DFT results

[LC-ωPBE-D3(BJ)/SMD//B3LYP-D4] Si–Si oxidation by HO2⁻(aq) in silicon modeled as the Si(OH)3-SiH2OH cluster, 3 further explicit waters, etchant at 1 mol/L, multistep oxidation (remark: this method missed its lab check; the change with temperature is unreliable; rough, as its top isn't a saddle): common logarithm of the transition-state theory (TST) rate per bond per second in 1 molar etchant at 80 °C = 5.7
[PBE0-D3(BJ)/SMD//B3LYP-D4] OH⁻-induced splitting of InCl2(H2O)-NH2 (InN model cluster) at its In–N bond under aqueous conditions, 3 further explicit waters, etchant at 1 mol/L, hydrolysis (remark: this method missed its lab check; the change with temperature is unreliable; the metal has fewer neighbors than in many solids, so may react far more easily than its film; the metal may hold too few waters; ωB97M-V's barriers on metals are below measured ones): common logarithm of the transition-state theory (TST) rate per bond per second in 1 molar etchant at 80 °C = 7.0
[LC-ωPBE-D3(BJ)/SMD//B3LYP-D4] the aqueous cleavage of the Zn-O bond of Zn(OH)(H2O)2-OIn(OH)2(H2O) (a cluster model of an oxide of In, Ga, Zn or Sn, such as IGZO or ITO) by acid hydrolysis with H3O⁺, 3 further explicit waters, etchant at 1 mol/L, hydrolysis (remark: this method missed its lab check; the change with temperature is unreliable; the metal has fewer neighbors than in many solids, so may react far more easily than its film; the metal may hold too few waters; ωB97M-V's barriers on metals are below measured ones; forms with a further bridge, which can be much lower, were left out): common logarithm of the transition-state theory (TST) rate per bond per second in 1 molar etchant at 80 °C = 8.3, common logarithm of the transition-state theory (TST) rate per bond per second in 1 molar etchant at 160 °C = 9.0
[PBE0-D3(BJ)/SMD//B3LYP-D4] aqueous Ge(OH)2F-OSiH3 + HCl reaction (Ge–O cleavage, SiGe oxide cluster model), 3 further explicit waters, etchant at 1 mol/L, its parts already together, associative path (remark: this method missed its lab check; the change with temperature is unreliable): log₁₀(k_TST/s⁻¹) per bond (80 °C, [preassociated etchant] = 1 M) = 6.7
[PBE0-D3(BJ)/SMD//B3LYP-D4] breaking of the Si-Si dimer bond of SiF-Si by HF2⁻ in aqueous solution (silicon modeled as a nine-atom Si(100) cage, terminated with H), 3 further explicit waters, etchant at 1 mol/L, associative path (remark: this method missed its lab check; the change with temperature is unreliable): common logarithm of the transition-state theory (TST) rate per bond per second in 1 molar etchant at 80 °C = 1.3
[ωB97M-V/C-PCM//B3LYP-D4] the aqueous cleavage of the Si-O bond of SiF3-OSi(OH)3 (a cluster model of SiO2) by NH2OH (by its O), 3 further explicit waters, etchant at 1 mol/L, associative path (remark: this method missed its lab check; the change with temperature is unreliable; a lower path may exist): common logarithm of the transition-state theory (TST) rate per bond per second in 1 molar etchant at 80 °C = 6.3
[PBE0-D3(BJ)/SMD//B3LYP-D4] the aqueous cleavage of the Ga-P bond of Ga(OH)2(H2O)-PH2 (a cluster model of GaP) by water (helped by NH3), 3 further explicit waters, etchant at 1 mol/L, hydrolysis (remark: this method missed its lab check; the change with temperature is unreliable; the metal has fewer neighbors than in many solids, so may react far more easily than its film; the metal may hold too few waters; ωB97M-V's barriers on metals are below measured ones): common logarithm of the transition-state theory (TST) rate per bond per second in 1 molar etchant at 80 °C = 2.0
[PBE0-D3(BJ)/SMD//B3LYP-D4] the aqueous cleavage of the Al-N bond of [Al(OH)3-NH2]⁻ (a cluster model of AlN in an alkali) by F⁻, 3 further explicit waters, etchant at 1 mol/L, a path on which the metal first binds the new group (remark: this method missed its lab check; the change with temperature is unreliable; continuum solvation is poor at so high a charge; the metal has fewer neighbors than in many solids, so may react far more easily than its film; the metal may hold too few waters; ωB97M-V's barriers on metals are below measured ones): common logarithm of the transition-state theory (TST) rate per bond per second in 1 molar etchant at 80 °C = 5.2
[PBE0-D3(BJ)/SMD//B3LYP-D4] Si–N bond-breaking reaction between H3PO4 and Si(OH)3-NH2 (silicon nitride in the cluster approximation) under aqueous conditions, 1 further explicit water, etchant at 1 mol/L, associative path (remark: this method missed its lab check; the change with temperature is unreliable; ωB97M-V's Si-N barriers are far below those from measured etch rates): common logarithm of the transition-state theory (TST) rate per bond per second in 1 molar etchant at 80 °C = 9.2, common logarithm of the transition-state theory (TST) rate per bond per second in 1 molar etchant at 160 °C = 10.1
[r2SCAN-D4/SMD//B3LYP-D4] aqueous cleavage of the Si-O bond of Si((CH2)3NH2)(OH)2-OSiH3 (a cluster model of a low-k film or a silane's monolayer) by water, 3 further explicit waters, in pure water, associative path (remark: this method missed its lab check; the change with temperature is unreliable): log10 k (Eyring, per bond, k in s⁻¹, 80 °C, pure water) = 1.9, log10 k (Eyring, per bond, k in s⁻¹, 160 °C, pure water) = 2.3
[r2SCAN-D4/SMD//B3LYP-D4] oxidation of GeF3–SiH3 (SiGe model cluster) at the Ge–Si bond by CH3COOOH(aq), 3 further explicit waters, etchant at 1 mol/L, multistep oxidation (remark: this method missed its lab check; the change with temperature is unreliable; ωB97M-V's barriers for Ge and SiGe are far above those from measured etch rates): common logarithm of the transition-state theory (TST) rate per bond per second in 1 molar etchant at 80 °C = 6.9
[ωB97M-V/C-PCM//B3LYP-D4] the aqueous cleavage of the Si-O bond of Si(OSiH3)F2-OSiH3 (a cluster model of SiO2) by water (helped by ethylenediamine), 3 further explicit waters, etchant at 1 mol/L, associative path (remark: this method missed its lab check; the change with temperature is unreliable): common logarithm of the transition-state theory (TST) rate per bond per second in 1 molar etchant at 80 °C = 5.0
[ωB97M-V/C-PCM//B3LYP-D4] the aqueous cleavage of the Ge-O bond of GeH(GeH3)2-OH (a cluster model of germanium) by HF, 3 further explicit waters, etchant at 1 mol/L, associative path (remark: this method missed its lab check; the change with temperature is unreliable): common logarithm of the transition-state theory (TST) rate per bond per second in 1 molar etchant at 80 °C = 0.8
[ωB97M-V/C-PCM//B3LYP-D4] aqueous oxidation of the Si-Si bond of Si(SiH3)(CH3)(OH)-SiH3 (a cluster model of silicon with carbon) by H2O2, 3 further explicit waters, etchant at 1 mol/L, multistep oxidation (remark: this method missed its lab check; the change with temperature is unreliable): common logarithm of the transition-state theory (TST) rate per bond per second in 1 molar etchant at 80 °C = -7.0
[ωB97M-V/C-PCM//B3LYP-D4] Ge(SiH3)2(OH)-H + H2O (aqueous Ge-H cleavage, SiGe cluster model), 3 further explicit waters, in pure water, direct path with no adduct (remark: this method missed its lab check; the change with temperature is unreliable; ωB97M-V's barriers for Ge and SiGe are far above those from measured etch rates): log10 k (Eyring, per bond, k in s⁻¹, 80 °C, pure water) = -13.2, log10 k (Eyring, per bond, k in s⁻¹, 160 °C, pure water) = -9.9
[LC-ωPBE-D3(BJ)/SMD//B3LYP-D4] the aqueous cleavage of the Si-O bond of Si(NH2)(OH)2-OSiH3 (a cluster model of silicon oxynitride) by water, 3 further explicit waters, in pure water, associative path (remark: this method missed its lab check; the change with temperature is unreliable; probably overstates the barrier, as another protonated group would leave first): log10 k (Eyring, per bond, k in s⁻¹, 80 °C, pure water) = 2.4, log10 k (Eyring, per bond, k in s⁻¹, 160 °C, pure water) = 2.9
[LC-ωPBE-D3(BJ)/SMD//B3LYP-D4] Ge–H bond scission by HF(aq) in the Ge(SiH3)2F–H cluster model of SiGe, 3 further explicit waters, etchant at 1 mol/L, associative path (remark: this method missed its lab check; the change with temperature is unreliable; ωB97M-V's barriers for Ge and SiGe are far above those from measured etch rates): common logarithm of the transition-state theory (TST) rate per bond per second in 1 molar etchant at 80 °C = -7.3
[PBE0-D3(BJ)/SMD//B3LYP-D4] the aqueous cleavage of the Si-N bond of Si(OH)3-N(SiH3)2 (a cluster model of silicon nitride) by H3PO4 with H3O⁺, 3 further explicit waters, etchant at 1 mol/L, its parts already together, associative path (remark: this method missed its lab check; the change with temperature is unreliable; ωB97M-V's Si-N barriers are far below those from measured etch rates): log₁₀(k_TST/s⁻¹) per bond (80 °C, [preassociated etchant] = 1 M) = 3.1, log₁₀(k_TST/s⁻¹) per bond (160 °C, [preassociated etchant] = 1 M) = 3.0
[ωB97M-V/C-PCM//B3LYP-D4] aqueous Si–N cleavage in a silicon nitride cluster model (ring Si(NH2)2NH(SiH2NH)2, site Si(NH2)2-NH, etchant HF), 3 further explicit waters, etchant at 1 mol/L, associative path (remark: this method missed its lab check; the change with temperature is unreliable; probably overstates the barrier, as another protonated group would leave first; ωB97M-V's Si-N barriers are far below those from measured etch rates): common logarithm of the transition-state theory (TST) rate per bond per second in 1 molar etchant at 80 °C = 6.4
[r2SCAN-D4/SMD//B3LYP-D4] the aqueous cleavage of the B-N bond of B(OH)2-NHB(NH2)2 (a cluster model of boron nitride) by OH⁻, 3 further explicit waters, etchant at 1 mol/L, associative path (remark: this method missed its lab check; the change with temperature is unreliable): common logarithm of the transition-state theory (TST) rate per bond per second in 1 molar etchant at 80 °C = 2.9
[r2SCAN-D4/SMD//B3LYP-D4] OH⁻-induced Si–Si bond breaking in water at a SiH2-Si edge position of the H-passivated Si10 cage mimicking Si(100), 3 further explicit waters, etchant at 1 mol/L, associative path (remark: this method missed its lab check; the change with temperature is unreliable): common logarithm of the transition-state theory (TST) rate per bond per second in 1 molar etchant at 80 °C = 3.5
[PBE0-D3(BJ)/SMD//B3LYP-D4] the aqueous cleavage of the Si-N bond of SiF3-NHSiH3 (a cluster model of silicon nitride) by HF2⁻ with NH4⁺, 3 further explicit waters, etchant at 1 mol/L, its parts already together, associative path (remark: this method missed its lab check; the change with temperature is unreliable; rough, as its top isn't a saddle; ωB97M-V's Si-N barriers are far below those from measured etch rates): log₁₀(k_TST/s⁻¹) per bond (80 °C, [preassociated etchant] = 1 M) = 7.4
[r2SCAN-D4/SMD//B3LYP-D4] aqueous cleavage of the Ti-N bond of Ti(OOH)(OH)2-NHTi(OH)3 (a cluster model of titanium nitride in peroxide) by acid hydrolysis with H3O⁺, 3 further explicit waters, etchant at 1 mol/L, hydrolysis (remark: this method missed its lab check; the change with temperature is unreliable; the metal has fewer neighbors than in many solids, so may react far more easily than its film; the metal may hold too few waters; ωB97M-V's barriers on metals are below measured ones; forms with a further bridge, which can be much lower, were left out): common logarithm of the transition-state theory (TST) rate per bond per second in 1 molar etchant at 80 °C = 7.9, common logarithm of the transition-state theory (TST) rate per bond per second in 1 molar etchant at 160 °C = 6.9
[LC-ωPBE-D3(BJ)/SMD//B3LYP-D4] the aqueous cleavage of the Si-O bond of Si(OH)2F-OSi(OH)3 (a cluster model of SiO2) by HO2⁻ (keeping its O-O bond), 3 further explicit waters, etchant at 1 mol/L, associative path (remark: this method missed its lab check; the change with temperature is unreliable): common logarithm of the transition-state theory (TST) rate per bond per second in 1 molar etchant at 80 °C = 4.6
[LC-ωPBE-D3(BJ)/SMD//B3LYP-D4] aqueous cleavage of the Si-Si bond of SiH3-SiH3 (a cluster model of silicon) by water (helped by H3PO4), 3 further explicit waters, etchant at 1 mol/L, direct path with no adduct (remark: this method missed its lab check; the change with temperature is unreliable): common logarithm of the transition-state theory (TST) rate per bond per second in 1 molar etchant at 80 °C = -11.4, common logarithm of the transition-state theory (TST) rate per bond per second in 1 molar etchant at 160 °C = -8.6
[ωB97M-V/C-PCM//B3LYP-D4] Si–N bond-breaking reaction between HF and Si(OH)2F-NHSiH3 (silicon nitride in the cluster approximation) under aqueous conditions, 3 further explicit waters, etchant at 1 mol/L, associative path (remark: this method missed its lab check; the change with temperature is unreliable; ωB97M-V's Si-N barriers are far below those from measured etch rates): common logarithm of the transition-state theory (TST) rate per bond per second in 1 molar etchant at 80 °C = 3.6
[r2SCAN-D4/SMD//B3LYP-D4] aqueous Si-Si bond oxidation reaction SiHF2-SiH3 + H2O2 (cluster model of silicon), 3 further explicit waters, etchant at 1 mol/L, multistep oxidation (remark: this method missed its lab check; the change with temperature is unreliable): common logarithm of the transition-state theory (TST) rate per bond per second in 1 molar etchant at 80 °C = 8.1
[PBE0-D3(BJ)/SMD//B3LYP-D4] the aqueous cleavage of the Si-C bond of Si(OH)3-CH2SiH3 (a cluster model of SiC or SiCO) by water, no further explicit waters, etchant at 1 mol/L, direct path with no adduct (remark: this method missed its lab check; the change with temperature is unreliable): log10 k (Eyring, per bond, k in s⁻¹, 80 °C, pure water) = -17.1, log10 k (Eyring, per bond, k in s⁻¹, 160 °C, pure water) = -12.5
[ωB97M-V/C-PCM//B3LYP-D4] aqueous cleavage of the B-O bond of [B(OH)F2-OSiH3]⁻ (a cluster model of borosilicate glass) by H3PO4, 3 further explicit waters, etchant at 1 mol/L, dissociative path (remark: this method missed its lab check; the change with temperature is unreliable; rough, as its top isn't a saddle): common logarithm of the transition-state theory (TST) rate per bond per second in 1 molar etchant at 80 °C = 2.8, common logarithm of the transition-state theory (TST) rate per bond per second in 1 molar etchant at 160 °C = 3.0
[PBE0-D3(BJ)/SMD//B3LYP-D4] the aqueous cleavage of the Si-H bond of Si(GeH3)3-H (a cluster model of SiGe) by HF, 3 further explicit waters, etchant at 1 mol/L, associative path (remark: this method missed its lab check; the change with temperature is unreliable): common logarithm of the transition-state theory (TST) rate per bond per second in 1 molar etchant at 80 °C = -1.1
[r2SCAN-D4/SMD//B3LYP-D4] splitting of the Si–N linkage of Si(OSiH3)(NH2)2-NHSiH3 (a molecular model of silicon oxynitride) by the F⁻ anion in aqueous media, 3 further explicit waters, etchant at 1 mol/L, associative path (remark: this method missed its lab check; the change with temperature is unreliable; ωB97M-V's Si-N barriers are far below those from measured etch rates): common logarithm of the transition-state theory (TST) rate per bond per second in 1 molar etchant at 80 °C = 1.0
[LC-ωPBE-D3(BJ)/SMD//B3LYP-D4] H3PO4-mediated Si–N bond breaking with H3O⁺ participation in the Si(NHSiH3)2F-NHSiH3 cluster model of SiN_x in aqueous media, 3 further explicit waters, etchant at 1 mol/L, its parts already together, associative path (remark: this method missed its lab check; the change with temperature is unreliable; ωB97M-V's Si-N barriers are far below those from measured etch rates): log₁₀(k_TST/s⁻¹) per bond (80 °C, [preassociated etchant] = 1 M) = 8.7, log₁₀(k_TST/s⁻¹) per bond (160 °C, [preassociated etchant] = 1 M) = 7.8